Simulation summary

[r2SCAN with semicore states] amorphous InGaZnO₄ with a low mass density of 4.75 g cm⁻³, Ga atom (bonded to 4 O at 1.82 to 1.86 Å), defect-free, quenched sample 8 (remark: such values missed their lab check; a learned potential made the glass): ⁷¹Ga C_Q = -9.5 MHz